Calculated properties

| crystal | symmetry | case | method | surface energy [J/m²] |
|---|---|---|---|---|
| AlMoRu | I4mm | (110) surface plane, 8.3 Å thick film | r²SCAN | 2.55 |